Computed values

Formula	Method	Remark	Harmonic Gibbs free energy of adsorption at 10 Pa and 200 °C [eV]	Harmonic Gibbs free energy of adsorption at 10 Pa and 300 °C [eV]	Harmonic Gibbs free energy of adsorption at 10 Pa and 400 °C [eV]
HN(CH3)2 on the Al/Cu-terminated (101) facet of the θ phase of CuAl2	optB88-vdW//rev-vdW-DF2	the same calculation in rev-vdW-DF2 missed its lab check on binding energies	0.10	0.35	0.59
SiF4* on Pt(111)	r2SCAN+rVV10//rev-vdW-DF2	the same calculation in rev-vdW-DF2 missed its lab check on binding energies	0.74	0.94	1.15
Al(MeCp)(CH3)2 adsorbed on Al-terminated D023-ZrAl3(110)	r2SCAN+rVV10//rev-vdW-DF2	the same calculation in rev-vdW-DF2 missed its lab check on binding energies; some starts fell apart, so it may be short-lived	-0.16	0.15	0.45
SiF3CH3 on the Si-terminated (110) surface of Mo5Si3	rev-vdW-DF2	this method missed its lab check on binding energies	0.83	1.05	1.27
SiBr3CH3 adsorbed on Si-terminated HfSi(210) (axes b < c < a)	r2SCAN+rVV10//rev-vdW-DF2	the same calculation in rev-vdW-DF2 missed its lab check on binding energies	0.38	0.63	0.89
PH3 adsorbed on Al/Ru-terminated RuAl(110)	rev-vdW-DF2	this method missed its lab check on binding energies; some starts fell apart, so it may be short-lived	-0.57	-0.35	-0.13
C2H4 adsorbed on Al/Cu-terminated η2-CuAl(001) (axes b < c < a)	optB88-vdW//rev-vdW-DF2	the same calculation in rev-vdW-DF2 missed its lab check on binding energies	-0.25	0.01	0.26
Al(C2H5)2Cl adsorbed on Al-terminated NiAl(100)	RPBE//rev-vdW-DF2	the same calculation in rev-vdW-DF2 missed its lab check on binding energies; some starts fell apart, so it may be short-lived	0.39	0.67	0.94